compound & symmetry & case & method & calculated minimum vertical band gap [eV] \\
\hline
ordered LiGaS0.5Se1.5 & P3m1, No. 156 & in the In2Ga2SSe3 lattice & HSEsol & 0.846 \\
CaSn2ZnO4 & I4mm, No. 107 & (001) biaxial strain, ε = +2% & PBE+D3(BJ) & 1.711 \\
ScCdInO4 & R3m, No. 160 & under 2.5 GPa & PBEsol & 1.300 \\
ordered Mg0.25Cd0.25Zn0.5O & Amm2, No. 38 & +2.4% biaxial strain in (001), no Poisson relaxation & MS2 & 0.756 \\
CaC2-III & C2/m, No. 12 & - & LDA & 2.623 \\
AuAgI2 & R3m, No. 160 & - & HSE06 & 1.306 \\
tetragonal KNbO3 & - & - & GW (G0W0 from PBE) & 3.593 \\
α-cristobalite-like CO2 & P41212 & -3.6% biaxial strain in the (001) plane, other dimensions held & PBEsol & 6.704 \\